Calculated properties

At the MACE-MPA-0 (machine-learned potential) level, a Pb dopant on an In site in pyrochlore-type indium disilicate (substituted fraction x = 1/8) shows an energy of substitution of 2.5 eV.

At the SOGGA level, Mo5Si3 (C2/c) shows a DOS within ~0.4 eV of E$_F$ of 0.636 states/eV per atom.

At the r²SCAN level, the LaCO (0 1 0) surface (C2/m) (thickness t = 4.0 Å) shows an IP of 5.2 eV.

According to r²SCAN, a film with its surfaces parallel to the (101) planes of Zr$_6$C$_2$N (~10 Å slab cut parallel to {301} of the tetragonal parent structure, with B occupying the outermost C sites) has an E$_{vac}$ − E$_F$ of 3.4 eV.

According to HSE, a neutral Cl monovacancy in CsClF$_2$ (R$\bar{3}$m) (32-atom supercell) has a theoretical width of the largest electronic gap close to E$_F$ of 5.571 eV, a theoretical energy gap between occupied and unoccupied states of 0.017 eV, a total magnetic moment per cell of 1 μ_B and a largest on-site spin moment of 0.419 μ_B.

According to HSEsol, a film with its surfaces parallel to the (001) planes of Sr$_5$Sn$_2$ (~8 Å thick, outermost Sn replaced by Pb) has a theoretical E$_g$ of 0.2 eV.

According to SCAN+rVV10, a two-dimensional crystal of Hf$_2$SnSSe$_5$ (Cm) (1 layer thick) has an IP of 6.2 eV.

At the r²SCAN level, a neutral Mo monovacancy (site 1 of 2) in a sheet of MoReS$_4$ (pure-element reservoirs, 36-atom supercell) (remark: doubtful: a missing or small moment may come from starting with too little spin, or none) shows a formation energy of 4.7 eV.